(10-1) Mn1 Nb3 O6 surface (C2/m), terminated by 4 O over a half layer of Mn and Nb by r²SCAN => calculated E_g,surf 0.00 eV
(01-1) Ba3 Mo2 O18 P4 surface (P-1), terminated by O (out of BaO2P) over O, BaOP (out of BaO2P) and 2 O by r2SCAN+U => calculated E_g,surf 1.82 eV
krauskopfite (BaSi2O4(OH)2·2H2O), (001)-oriented surface, terminated by H (out of O3H) over O (out of SiOH), H, SiH (out of SiOH), H, 3 O (out of O3H) and BaO by r²SCAN => calculated E_g,surf 4.94 eV
dipotassium tetrabromopalladate (K2PdBr4) (P4/mmm), (111)-oriented surface, terminated by Br over K2PdBr2 by r2SCAN+rVV10 => calculated E_g,surf 1.34 eV
Ba2Sb2O2Se3 (C2/m), (31-1) surface, ending in O over Se by r2SCAN+rVV10 => calculated E_g,surf 1.17 eV
(100) Cd1 Se4 Zn3 surface (P-43m), terminated by a half layer of Zn over 2 Se by r²SCAN => calculated E_g,surf 1.57 eV
Tl3PO4 (P63), (10-10) surface, ending in Tl over O by r²SCAN => calculated E_g,surf 2.97 eV
(10-11) 9R-barium manganese trioxide surface, terminated by a half layer of BaO over Ba by r2SCAN+U => calculated E_g,surf 1.64 eV
LiPrO2 (P21/c), (001) surface, ending in O over LiPrO by r²SCAN (remark: 4f levels left out) => calculated E_g,surf 3.63 eV
(101) F7 Sb2 surface (P21/m), terminated by F over 3 F by r2SCAN+rVV10 => calculated E_g,surf 4.47 eV
thulium(III) phosphate (TmPO4) (I41/amd), (100)-oriented surface, terminated by O over TmPO2 by r²SCAN (remark: 4f levels left out) => calculated E_g,surf 5.76 eV
(010) Ag2 Cu2 O6 Te1 surface (C2/m), terminated by AgCuO2 over TeO2 by r²SCAN => calculated E_g,surf 0.36 eV
(010) O8 Pb2 Te1 U1 surface (P21/c), terminated by O over Pb by r²SCAN => calculated E_g,surf 2.04 eV
Cs2Cr(SO4)2·6H2O (P21/c), (010) surface, ending in O over H by r2SCAN+U => calculated E_g,surf 2.18 eV
(01-12) B2 S4 Sr1 surface (R-3), terminated by S over SrB by r²SCAN => calculated E_g,surf 2.67 eV
(100) calcium titanate-type magnesium aluminium oxide surface, terminated by MgAl2O4 over MgAl2O4 by r²SCAN => calculated E_g,surf 3.55 eV
(010) C14H18O12S2Zn surface (P-1), terminated by H (out of H3O) over O, H, H2O (out of H3O) and H by r2SCAN+rVV10 => calculated E_g,surf 2.68 eV
(201) Ga1 P3 Sr3 surface (Cmce), terminated by Sr over P, Sr, P, Ga, Sr, P and Sr by r2SCAN+rVV10 => calculated E_g,surf 0.98 eV
Cs4Zn3F10 (Cmce), (111) surface, ending in CsF2 over CsF by r²SCAN => calculated E_g,surf 5.29 eV
(010) Cu5 Na2 O14 Si4 surface (P-1), terminated by Cu over CuO by r²SCAN => calculated E_g,surf 0.54 eV
(110) Ag2 B1 S4 Sb1 surface (Pmn21), terminated by Sb over S by r²SCAN => calculated E_g,surf 1.35 eV
(110) Cu1 La3 O6 surface (P2/m), terminated by O over O and LaO by r²SCAN => calculated E_g,surf 0.90 eV
(001) Gd1 O2 surface (C2/m), terminated by O over Gd by r²SCAN => calculated E_g,surf 3.92 eV
rubidium hexafluoroantimonate (RbSbF6) (R-3), (01-12)-oriented surface, terminated by F over F by r²SCAN => calculated E_g,surf 5.97 eV
InGeTaS5 (P-1), (1-11) surface, ending in S over 2 S by r²SCAN => calculated E_g,surf 0.44 eV
MgZn2Se3 (Cc), (010) surface, ending in MgZnSe2 over Zn2Se2 by r²SCAN => calculated E_g,surf 2.31 eV
(11-1) C2 Dy1 K1 O6 surface (C2/c), terminated by O (out of CO2) over CO (out of CO2) and K by r²SCAN (remark: 4f levels left out) => calculated E_g,surf 4.03 eV
(001) Ni1 O5 Ti2 surface (Cmcm), terminated by a half layer of NiO over O by r2SCAN+U => calculated E_g,surf 2.42 eV
(110) Ge3 O4 surface (Pbam), terminated by Ge over O by r²SCAN => calculated E_g,surf 1.88 eV
(10-10) Al1 Mn1 Nd3 S7 surface (P63), terminated by a half layer of Mn over 2 S by r²SCAN (remark: 4f levels left out) => calculated E_g,surf 1.80 eV
(10-11) Ca2 Mg1 O3 surface (P-3m1), terminated by a half layer of O over Ca, O and Mg by r²SCAN => calculated E_g,surf 3.07 eV
GeAs4Se7 (P-3m1), (10-12) surface, ending in half a plane of GeSe over AsSe by r2SCAN+rVV10 => calculated E_g,surf 0.40 eV